Formula & Case & Theory & Remark & Result \\
\hline
non-crystalline HfO₂ with 6.7 surface OH groups per square nanometer & reaction O-H* + HfCp(NMe2)3 → O-Hf(C5H5)(NMe2)2* + HNMe2 (HfCp(NMe2)3 = (cyclopentadienyl)tris(dimethylamido)hafnium) at a full inhibitor layer of trichloro(propyl)silane (bound by Si(nPr)Cl3 + H* → SiC3H7Cl2* + HCl; 2.5 per nm²), 1.19 nm² cell, gas at 10 Pa & transition-state theory on ωB97M-V//r2SCAN+rVV10 & not checked against measurements; a higher saddle may lie on the way; a spectator ligand has slipped on or left its metal; an unconfirmed saddle; one patch of a glass that a learned potential made; with estimated vibrations & log10 of the net rate per site in s⁻¹, ignoring competing reactions (150 °C) -29.0; log10 of the net rate per site in s⁻¹, ignoring competing reactions (250 °C) -24.9; log10 of the net rate per site in s⁻¹, ignoring competing reactions (350 °C) -22.0 \\
the reaction SiF3CH3* → SiF2CH3* + F* on Ni/Si-terminated NiSi(111) & - & rev-vdW-DF2 & not checked against measurements & reaction energy (each species adsorbed separately) -0.86 eV \\
amorphous SiO2 with 4.1 Si-CH3 per nm² & MoOCl4 adsorbed, 1.45 nm² cell, gas at 10 Pa & transition-state theory on rev-vdW-DF2//r2SCAN+rVV10 & not checked against measurements; one patch of a glass that a learned potential made; the slab may have a lower form & log10 of the equilibrium fractional coverage by the intact molecule, ignoring reactions (250 °C) -8.8 \\
reactant complex of the gas-phase ligand exchange Ru(EtCp)(dmpd) + AlH3 → RuH(EtCp) + AlH2(dmpd) & singlet; dmpd: 2,4-dimethylpentadienyl & ωB97X-D3(BJ) & - & entropy at 298 K and 1 bar relative to the separated reactants -162.9 J/(mol K); Ru-Al distance (additional bond between the two reactants) 2.75 Å; Ru-Al Mayer bond order (additional bond between the two reactants) 0.32; total Hirshfeld charge on the first reactant's atoms 0.42 e \\
the aqueous cleavage of the Si-H bond of Si(GeH3)2F-H (a cluster model of SiGe) by water & 3 further explicit waters, in pure water, associative path & ωB97M-V/C-PCM//B3LYP-D4 & this method missed its lab check; in ωB97M-V/SMD it lies below a neighboring minimum, so is no barrier from that side & Gibbs energy of the first transition state relative to the separated reactants (Si-O forms and 2 H transfers, 25 °C) 69.3 kJ/mol \\
the gas-phase reaction TiF(OMe)3 → TiF(OMe)2 + OMe & - & a collision-limit estimate on ωB97M(2)//PBE0-D3(BJ) & not checked against measurements & log10 of an upper bound on the high-pressure rate constant in s⁻¹ (200 °C) -23.9; log10 of an upper bound on the high-pressure rate constant in s⁻¹ (300 °C) -16.2; log10 of an upper bound on the high-pressure rate constant in s⁻¹ (400 °C) -10.8 \\
polar orthorhombic (Pca21) HfO2 with Si on 6.25% of the cation sites & stress-free, one quasi-random Hf30Si2O64 cell, uniform polarization reversal through the tetragonal structure & HSE06 on r2SCAN+rVV10 geometries & the tetragonal structure is distorted & calculated band gap (at the transition state) 6.0 eV \\
Au substituting for Si at the Σ7 (321)[-111] symmetric tilt grain boundary in diamond-cubic Si & substituting for Si 1.3 Å from the boundary plane, charge 0, one solute atom per 1.66 nm² & DFT (r2SCAN) & not checked against measurements & segregation energy from a substitutional site in bulk Si (negative if bound) -0.94 eV \\